Calculated properties

rhombohedral ZnInGaO4 in #160, phosphorus substitutional on oxygen, modeled as an ordered structure, phosphorus relaxed away from the oxygen site surrounded by 3 Ga and 1 Zn atoms, defect charge +1 | PBEsol (partly with r2SCAN force constants) + T-matrix (remark: not checked against measurements; the defect's scattering is probably a little low; a charged defect's resonance can depend on the cell's size; the real, disordered material conducts heat much less well) | lowest resonant phonon-scattering frequency (sharp or broad, from the scattering phase shifts): 2.1 THz
wurtzite GaN in P63mc, Cu on Ga's site, charge -1, 1 unpaired electron | HSE06 (partly with r2SCAN force constants) + T-matrix (remark: not checked against measurements; the defect's scattering is probably a little low; a charged defect's resonance can depend on the cell's size; leaves out scattering by the defect's spin or reorientation) | lowest resonant phonon-scattering frequency (sharp or broad, from the scattering phase shifts): 2.9 THz